[PBEsol ΔSCF on HSE06 geometries] Si₄O₅N₂/Si(001), Si atom (bonded to 1 H at 1.50 Å, 1 O at 1.64 Å and 2 Si at 2.36 to 2.39 Å; 3.1 Å from the defect's centre; 1.0 Å into the Si from the interface) at a regular Si-Si bond with added 2 H (charge 0; 1.0 Å into the Si from the interface) in a stack (remark: atoms' shifts narrowly missed their lab check; one small model of the interface; a bond of the stack has broken; the frozen core made Si's shifts 12% too large in test molecules): XPS binding-energy shift of Si 2p from the same atom's defect-free value = -0.13 eV, initial-state term of ΔEB(Si 2p) relative to the same atom in the defect-free model = -0.33 eV, ΔEB^final(Si 2p), screening term only, vs. the same atom without the defect = 0.20 eV
[r2SCAN ΔSCF on HSE06 geometries] SiO₂/Si(110), Si atom (bonded to 3 O at 1.62 to 1.63 Å and 1 Si at 2.55 Å; 1.3 Å from the defect's centre; 5.3 Å into the amorphous SiO2 from the other interface) at an O vacancy (charge 0; 5.5 Å into the amorphous SiO2 from the interface) in a stack (remark: atoms' shifts narrowly missed their lab check; one small model of the interface; the frozen core made Si's shifts 12% too large in test molecules; includes this model's interface dipole): Si 2p CLS vs. the average BE inside defect-free Si = 3.57 eV
[r2SCAN ΔSCF on HSE06 geometries] a-SiO₂/a-InGaZnO₄ stack (model 2), Si atom (bonded to 3 O at 1.58 Å and 1 H at 1.61 Å; bonded to the added H; 5.1 Å into the amorphous SiO2 from the interface) at an O vacancy with added H (charge +1; 5.7 Å into the amorphous SiO2 from the interface) in a stack (remark: atoms' shifts narrowly missed their lab check; one small model of the interface; a final state kept from drawing electrons into an empty level; the frozen core made Si's shifts 12% too large in test molecules): XPS binding-energy shift of Si 2p from the same atom's defect-free value = 1.43 eV
[r2SCAN ΔSCF on HSE06 geometries] Hf0.5Zr0.5O2/SiO2 on Si(001), Si atom (bonded to 4 O at 1.62 to 1.75 Å; 2.5 Å from the defect's centre; 1.7 Å into the amorphous SiO2 from the Si/SiO2 interface at the channel's lower face) at an O vacancy (charge +2; 1.7 Å into the amorphous SiO2 from the SiO2/Hf0.5Zr0.5O2 interface nearest the channel's lower face) in a stack (remark: atoms' shifts narrowly missed their lab check; one small model of the interface; a final state kept from drawing electrons into an empty level; the frozen core made Si's shifts 12% too large in test molecules; includes this model's interface dipole; not converged with the cell's size): Si 2p CLS vs. the average BE inside defect-free Si = 5.18 eV
[HSE06 ΔSCF] SiO₂ on a 4H-SiC(11̄00) substrate, Si atom (bonded to 4 C at 1.86 to 1.89 Å; 2.6 Å from the defect's centre; 4.7 Å into the 4H-SiC from the interface) at interstitial H (charge +1; 2.9 Å into the 4H-SiC from the interface) in a stack (remark: atoms' shifts narrowly missed their lab check; one small model of the interface; the frozen core made Si's shifts 12% too large in test molecules): XPS binding-energy shift of Si 2p from the same atom's defect-free value = 0.46 eV
[PBEsol ΔSCF on HSE06 geometries] o-Hf₀.₅Zr₀.₅O₂(100)/a-SiO₂ heterostructure, Si atom (bonded to 4 O at 1.59 to 1.80 Å; 2.7 Å from the defect's centre; 4.5 Å into the amorphous SiO2 from the interface) at an O vacancy (charge +2; 5.7 Å into the amorphous SiO2 from the interface) in a stack (remark: atoms' shifts narrowly missed their lab check; one small model of the interface; the alloy is an ordered stand-in; includes a wider rearrangement of the stack; the frozen core made Si's shifts 12% too large in test molecules): XPS binding-energy shift of Si 2p from the same atom's defect-free value = 1.17 eV, initial-state term of ΔEB(Si 2p) relative to the same atom in the defect-free model = 1.38 eV, ΔEB^final(Si 2p), screening term only, vs. the same atom without the defect = -0.21 eV
[PBEsol ΔSCF on HSE06 geometries] HfO₂/SiO₂/strained-Si₀.₇₅Ge₀.₂₅(001) stack (Si in-plane lattice parameter), Si atom (bonded to 1 F at 1.63 Å, 1 O at 1.65 Å, 1 Si at 2.35 Å and 1 Ge at 2.43 Å; bonded to the added F; 0.3 Å into the Si0.75Ge0.25 from the Si0.75Ge0.25/SiO2 interface at the channel's upper face) at an O vacancy with added 2 F (charge 0; 0.2 Å into the Si0.75Ge0.25 from the Si0.75Ge0.25/SiO2 interface at the channel's upper face) in a stack (remark: atoms' shifts narrowly missed their lab check; one small model of the interface; the alloy is an ordered stand-in; the frozen core made Si's shifts 12% too large in test molecules): XPS binding-energy shift of Si 2p from the same atom's defect-free value = 0.24 eV, initial-state term of ΔEB(Si 2p) relative to the same atom in the defect-free model = 0.25 eV, ΔEB^final(Si 2p), screening term only, vs. the same atom without the defect = -0.01 eV
[PBEsol ΔSCF on r2SCAN geometries] zircon-type hafnium silicate, Si–Si complex (Si_Hf–Si_Hf), charge 0, atom: Si with 5 O at 1.69 to 1.88 Å, part of the defect (remark: such values missed their lab check; the frozen core may make Si's shifts 10 to 20% too large): ΔBE(Si 2p) vs. defect-free bulk = 1.74 eV